- GaF3(01-12) at its fivefold site, reaction Ga* + 3 F* + SiI4(g) → Ga vacancy + GaF2I(g) + SiFI3(g) at a top Ga atom (originally bonded to 5 F), 2.01 nm² cell: r2SCAN+rVV10 (remark: this method missed its lab check on which materials etch) net reaction energy per atom removed 3.54 eV
- (0001) surface of LaF3, reaction La* + 3 F* + TMEDA(g) → La vacancy + LaF3(TMEDA)(g) (TMEDA = tetramethylethylenediamine) at a top La atom (originally bonded to 9 F), 1.33 nm² cell: r2SCAN+rVV10 (remark: not checked against measurements) net reaction energy per atom removed 4.48 eV
- α-AlF3(11-20), reaction Al* + 3 F* + 2 CH4(g) → Al vacancy + AlF(CH3)2(g) + 2 HF(g) at a top Al atom (originally bonded to 5 F), 1.39 nm² cell: HSE06-D3(BJ)//r2SCAN+rVV10 (remark: r2SCAN+rVV10 missed its lab check on which materials etch) net reaction energy per atom removed 7.44 eV
- bulk NiF2 [P42/mnm], etch reaction NiF2(s) + Hacac(g) → NiF(acac)(g) + HF(g): ωB97M-V//r2SCAN+rVV10 (remark: only r2SCAN+rVV10 has a lab check's verdict) net reaction energy per atom removed 2.66 eV
- CaF2 (bulk) [Fm-3m], etch reaction CaF2(s) + 2 HCl(g) → CaCl2(g) + 2 HF(g): HSE06-D3(BJ)//r2SCAN+rVV10 (remark: only r2SCAN+rVV10 has a lab check's verdict) net reaction energy per atom removed 3.98 eV
- a-AlOF, reaction Al* + 3 F* + SiBr4(g) → Al vacancy + AlF2Br(g) + SiFBr3(g) at a top Al atom (originally bonded to 4 F and 2 O), in a rebuilt form of the surface, 1.39 nm² cell: HSE06-D3(BJ)//r2SCAN+rVV10 (remark: r2SCAN+rVV10 missed its lab check on which materials etch; one site of one small amorphous model) net reaction energy per atom removed 5.01 eV
- (10-14) surface of MgCl2, reaction Mg* + 2 Cl* + CO(g) → Mg vacancy + MgCl2(CO)(g) at a top Mg atom (originally bonded to 5 Cl), 1.56 nm² cell: ωB97M-V//r2SCAN+rVV10 (remark: not checked against measurements) net reaction energy per atom removed 3.00 eV
- bare α-Al2O3(0001), reaction Al* + 3 CH3OH(g) → Al vacancy holding 3 H + Al(OCH3)3(g) at a top Al atom (originally bonded to 3 O), 1.37 nm² cell: RPBE//r2SCAN+rVV10 (remark: r2SCAN+rVV10 missed its lab check on which materials etch) net reaction energy per atom removed -0.19 eV
- fluorinated anatase TiO2(101), with 10.3 F per nm², reaction Ti* + 4 F* + 4 Hacac(g) → Ti vacancy + Ti(acac)4(g) + 4 HF(g) at a top Ti atom (originally bonded to 4 O and 2 F), 1.16 nm² cell: rev-vdW-DF2//r2SCAN+rVV10 (remark: r2SCAN+rVV10 missed its lab check on which materials etch) net reaction energy per atom removed 4.58 eV
- fluorinated rutile SnO2(110) surface with F coverage of 9.3 nm⁻², reaction Sn* + 4 F* + 4 Al(CH3)3(g) → Sn vacancy + Sn(CH3)4(g) + 4 AlF(CH3)2(g) at a top Sn atom (originally bonded to 5 O and 1 F), 1.29 nm² cell: RPBE//r2SCAN+rVV10 (remark: r2SCAN+rVV10 missed its lab check on which materials etch; sensitive to the slab's thickness; the last uptake includes an O atom's return to its site) net reaction energy per atom removed -2.41 eV
- CoCl2 (bulk) [R-3m], etch reaction CoCl2(s) + TMEDA(g) → CoCl2(TMEDA)(g) (TMEDA = tetramethylethylenediamine): r2SCAN+rVV10 net reaction energy per atom removed -0.08 eV
- β-ZrF4(-111) surface, reaction Zr* + 4 F* + 2 Sn(acac)2(g) → Zr vacancy + ZrF2(acac)2(g) + 2 SnF(acac)(g) at a top Zr atom (originally bonded to 6 F), 1.80 nm² cell: HSE06-D3(BJ)//r2SCAN+rVV10 (remark: r2SCAN+rVV10 missed its lab check on which materials etch) net reaction energy per atom removed 1.54 eV
- Ga2O3 (bulk) [C2/m], etch reaction 1/2 Ga2O3(s) + 3 HCl(g) + NH3(g) → GaCl3(NH3)(g) + 1.5 H2O(g): ωB97M-V//r2SCAN+rVV10 (remark: only r2SCAN+rVV10 has a lab check's verdict) net reaction energy per atom removed -1.35 eV
- bulk InF3 [R-3c], etch reaction InF3(s) + 3 HNMe2(g) → In(NMe2)3(g) + 3 HF(g): HSE06-D3(BJ)//r2SCAN+rVV10 (remark: only r2SCAN+rVV10 has a lab check's verdict) net reaction energy per atom removed 4.93 eV
- β-ZrF4(100) with one added ZrF4 unit, reaction Zr* + 4 F* + 2 Hhfac(g) → ZrF2(hfac)2(g) + 2 HF(g) at the added Zr atom (originally bonded to 6 F), 1.54 nm² cell: r2SCAN+rVV10 (remark: this method missed its lab check on which materials etch) net reaction energy per atom removed 1.62 eV
- (10-14) surface of NiCl2, reaction Ni* + 2 Cl* + 2 PF3(g) → Ni vacancy + NiCl2(PF3)2(g) at a top Ni atom (originally bonded to 5 Cl), 1.44 nm² cell: r2SCAN+rVV10 (remark: not checked against measurements) net reaction energy per atom removed 1.45 eV
- HfF4(100), reaction Hf* + 4 F* + Si(CH3)3(OCH3)(g) → Hf vacancy + HfF3(OCH3)(g) + SiF(CH3)3(g) at a top Hf atom (originally bonded to 6 F), 1.52 nm² cell: r2SCAN+rVV10 (remark: this method missed its lab check on which materials etch) net reaction energy per atom removed 3.46 eV
- bare MgO(100) surface, reaction Mg* + 2 CH3OH(g) → Mg vacancy holding 2 H + Mg(OCH3)2(g) at a top Mg atom (originally bonded to 5 O), 1.41 nm² cell: RPBE//r2SCAN+rVV10 (remark: r2SCAN+rVV10 missed its lab check on which materials etch) net reaction energy per atom removed 2.59 eV
- CdF2(111), reaction Cd* + 2 F* + 2 Al(CH3)3(g) → Cd vacancy + Cd(CH3)2(g) + 2 AlF(CH3)2(g) at a top Cd atom (originally bonded to 7 F), 1.50 nm² cell: rev-vdW-DF2//r2SCAN+rVV10 (remark: r2SCAN+rVV10 missed its lab check on which materials etch) net reaction energy per atom removed 0.94 eV
- Cl-terminated m-HfO2(-111) (9.2 Cl nm⁻²), reaction Hf* + 4 Cl* + 3 HCOOH(g) → Hf vacancy + HfCl(HCOO)3(g) + 3 HCl(g) at a top Hf atom (originally bonded to 4 O and 3 Cl), 1.31 nm² cell: HSE06-D3(BJ)//r2SCAN+rVV10 (remark: r2SCAN+rVV10 missed its lab check on which materials etch; includes the strain of a crowded layer; may include a rearrangement of the surface) net reaction energy per atom removed 2.03 eV
- bare bixbyite In2O3(111), reaction In* + 3 HCl(g) + CO(g) → In vacancy holding 3 H + InCl3(CO)(g) at a top In atom (originally bonded to 5 O), 1.78 nm² cell: r2SCAN+rVV10 (remark: not checked against measurements; the last uptake includes an O atom's return to its site) net reaction energy per atom removed -1.70 eV
- ZnF2(110) carrying one additional ZnF2 formula unit, reaction Zn* + 2 F* + Sn(acac)2(g) → ZnF(acac)(g) + SnF(acac)(g) at the added Zn atom (originally bonded to 5 F), 1.65 nm² cell: rev-vdW-DF2//r2SCAN+rVV10 (remark: r2SCAN+rVV10 missed its lab check on which materials etch) net reaction energy per atom removed 1.14 eV
- fluorinated wz-ZnO(10-10), 11.9 F nm⁻², reaction Zn* + 2 F* + Hdmae(g) → Zn vacancy + ZnF(dmae)(g) + HF(g) (dmae = 2-dimethylaminoethoxide) at a top Zn atom (originally bonded to 4 F and 1 O), 1.34 nm² cell: ωB97M-V//r2SCAN+rVV10 (remark: r2SCAN+rVV10 missed its lab check on which materials etch; the surface is metastable, as it has a lower form) net reaction energy per atom removed 2.38 eV
- YF3(010), reaction Y* + 3 F* + 2 Al(CH3)3(g) → Y vacancy + YF(CH3)2(g) + 2 AlF(CH3)2(g) at a top Y atom (originally bonded to 8 F), 1.66 nm² cell: HSE06-D3(BJ)//r2SCAN+rVV10 (remark: r2SCAN+rVV10 missed its lab check on which materials etch) net reaction energy per atom removed 7.17 eV
- bulk Co [P63/mmc], etch reaction Co(s) + Hacac(g) → Co(acac)(g) + 0.5 H2(g): RPBE//r2SCAN+rVV10 (remark: only r2SCAN+rVV10 has a lab check's verdict) net reaction energy per atom removed 2.67 eV
- LaCl3 (bulk) [P63/m], etch reaction LaCl3(s) + 3 H2(g) → LaH3(g) + 3 HCl(g): r2SCAN+rVV10 net reaction energy per atom removed 11.02 eV
- (110) surface of MgF2, reaction Mg* + 2 F* + PMe3(g) → Mg vacancy + MgF2(PMe3)(g) at a top Mg atom (originally bonded to 5 F), 1.58 nm² cell: r2SCAN+rVV10 (remark: not checked against measurements) net reaction energy per atom removed 5.09 eV
- fluorinated Y2O3(111) surface of the bixbyite phase at a F coverage of 3.1 nm⁻², reaction Y* + 3 F* + 3 Al(CH3)3(g) → Y vacancy + Y(CH3)3(g) + 3 AlF(CH3)2(g) at a top Y atom (originally bonded to 3 O and 3 F), 1.94 nm² cell: RPBE//r2SCAN+rVV10 (remark: r2SCAN+rVV10 missed its lab check on which materials etch) net reaction energy per atom removed 7.98 eV
- ScF3 (bulk) [Pm-3m], etch reaction ScF3(s) + C2H6(g) → ScF2(C2H5)(g) + HF(g): RPBE//r2SCAN+rVV10 (remark: only r2SCAN+rVV10 has a lab check's verdict) net reaction energy per atom removed 5.06 eV
- LiF (bulk) [Fm-3m], etch reaction LiF(s) + PMe3(g) → LiF(PMe3)(g): RPBE//r2SCAN+rVV10 (remark: only r2SCAN+rVV10 has a lab check's verdict) net reaction energy per atom removed 1.66 eV
- CuCl2 (bulk) [C2/m], etch reaction CuCl2(s) + 2 CH3CN(g) → CuCl2(CH3CN)2(g): r2SCAN+rVV10 net reaction energy per atom removed 0.56 eV
- ZnCl2 (bulk) [Pna21], etch reaction ZnCl2(s) + N2H4(g) → ZnCl2(N2H4)(g): rev-vdW-DF2//r2SCAN+rVV10 (remark: only r2SCAN+rVV10 has a lab check's verdict) net reaction energy per atom removed 0.39 eV